HISS predicts that a single H trapped at an O vacancy in amorphous Sn–Zn–O with an Sn:Zn cation ratio of 1:2 (mean over sites, Fermi level at the conduction band minimum, against ½O2 and ½H2) (remark: a learned potential made the glass; not checked against measurements) has an E_f (q = +1) of 3.81 eV.
r2SCAN+rVV10//rev-vdW-DF2 gives Al(CH3CH(CH2)CH3)(dmap) adsorbed on Al-terminated Ni2Al3(10-11) (dmap: 1-dimethylamino-2-propoxide) (remark: the same calculation in rev-vdW-DF2 missed its lab check) a ΔE_f (vs. Al(s), CH4(g), H2O(g), NH3(g), H2(g)) of 4.53 eV.
r2SCAN+rVV10//rev-vdW-DF2 gives SiH3 on the Si-terminated (112) surface of tetragonal MoSi2 bearing 6.5 CH3 species per nm² (1.24 nm² cell) (remark: the same calculation in rev-vdW-DF2 missed its lab check on clean surfaces; the surface itself rearranges; the layer has a lower arrangement that the search missed; may include a further rebuilding of the surface) a ΔE_form (ref. SiH4(g) and H2(g)) of -0.43 eV and a ΔE_ads relative to the clean surface (positive = weaker adsorption) of 0.42 eV.
optB88-vdW//rev-vdW-DF2 gives CH3C(CH2)NCHCH on (010)-oriented NiSi with a mixed Ni/Si terminating layer (crystal axes chosen so that b < a < c) (remark: the same calculation in rev-vdW-DF2 missed its lab check) a formation energy referenced to gas-phase CH4, NH3 and H2 of 3.71 eV.
r2SCAN+rVV10//rev-vdW-DF2 gives adsorbed O atom on PF3-precovered Rh(111), PF3 precoverage 3.0 × 10¹⁴ cm⁻² (1.01 nm² cell) (remark: the same calculation in rev-vdW-DF2 missed its lab check on clean surfaces; the slab's lower magnetic state isn't used) a ΔE_form (ref. H2O(g) and H2(g)) of 0.22 eV and a ΔE_ads relative to the clean surface (positive = weaker adsorption) of 0.06 eV.
RPBE//rev-vdW-DF2 predicts that CH2CH2I on Ir(111) in the presence of preadsorbed acac (3.1 ligands/nm²) (1.61 nm² cell, acac: acetylacetonate) (remark: the same calculation in rev-vdW-DF2 missed its lab check on clean surfaces; the layer rearranges into a higher form than its reference, and a lower one may exist; an adsorbed state may be short-lived; the layer has a lower arrangement that the search missed; the search may have missed a lower arrangement of the layer) has a formation energy referenced to gas-phase CH4, HI and H2 of 3.07 eV.
rev-vdW-DF2 predicts that atomic H adsorbed on Ru/Si-terminated CsCl-type RuSi(110) precovered with 8.2 CH3 per nm² (0.97 nm² cell) (remark: this method missed its lab check on clean surfaces; the surface itself rearranges) has an E_f [reference species: H2(g)] of -0.13 eV and a ΔE_ads relative to the clean surface (positive = weaker adsorption) of 0.10 eV.
HSE06 gives the H interstitial at the SiO2/Si0.5Ge0.5(001) interface (Si0.5Ge0.5 strained to Si) (4.0 Å into the Si0.5Ge0.5 from interface 2, bonded to 2 Si at charge +1, bonded to 1 Si at charge -1, Fermi level at the VBM of Si0.5Ge0.5, against H2 molecules) (remark: one site in one model; its depth differs with its charge; not checked against measurements) an E_f (q = +1) of 1.08 eV.
rev-vdW-DF2 gives Al(CH$_{3}$CH(CH$_{2}$)CH$_{3}$)3Cl* on D0₂₃-ZrAl$_{3}$(110) (Al-terminated) (remark: this method missed its lab check) a formation energy referenced to solid Al and gas-phase CH4, HCl and H2 of 4.93 eV.
HSE06 predicts that nitrogen vacancy near the interface of (0001)-oriented GaN with Al2SiO5 (3.5 Å into the GaN from interface 2, the N face, (000-1), of GaN against Al2SiO5, at a site bonded to 4 Ga, Fermi level at the VBM of GaN, against N2 molecules) (remark: one site in one model; not checked against measurements) has an E_f (q = +1) of 0.51 eV, an E_f (q = 0) of 3.92 eV and an E_f (q = -1) of 7.03 eV.
rev-vdW-DF2 predicts that CH3CHCHNCH3 adsorbed on Al/Cu-terminated θ-CuAl2(101) (remark: this method missed its lab check) has a formation energy referenced to gas-phase CH4, NH3 and H2 of 3.13 eV.
optB88-vdW//rev-vdW-DF2 gives Pt(C2H4)F5 on the (111) surface of platinum (remark: the same calculation in rev-vdW-DF2 missed its lab check; some starts fell apart, so it may be short-lived) a formation energy referenced to solid Pt and gas-phase CH4, HF and H2 of 5.08 eV.
r2SCAN predicts that F_O in amorphous In-Ga oxide (In:Ga = 1:5) (at an O site originally bonded to Ga at 1.85 Å, Ga at 1.85 Å, Ga at 1.89 Å, Fermi level at the conduction band minimum, against ½F2 and ½O2) (remark: a learned potential made the glass; not checked against measurements; one site in one model; includes a lasting rearrangement of the glass) has an E_f (q = +1) of -0.16 eV.
optB88-vdW//rev-vdW-DF2 gives the Ru(CH3NC(CH3)NCH2) surface species on RuAl(110) whose outermost layer consists of Al and Ru atoms (remark: the same calculation in rev-vdW-DF2 missed its lab check) a formation energy referenced to solid Ru and gas-phase CH4, NH3 and H2 of 4.35 eV.
HISS predicts that O_i near the a-HfO2/a-InGaZnO4 interface (1.1 Å into the amorphous HfO2 from interface 2, bonded to 1 Hf + 1 O + 1 Zn at charge +2, bonded to 3 Hf at charge -2, Fermi level at the VBM of amorphous InGaZnO4, against O2 molecules) (remark: one site in one model; its depth differs with its charge; not checked against measurements) has an E_f (q = +2) of -2.34 eV and an E_f (q = +1) of -0.36 eV.
rev-vdW-DF2 gives O* on Ru(10-15) with 8.9 pre-adsorbed O* per nm² (1.69 nm² cell) (remark: this method missed its lab check on clean surfaces; the layer rearranges into a lower form than its reference; the search may have missed a lower arrangement of the layer) a ΔE_form (ref. H2O(g) and H2(g)) of 0.31 eV.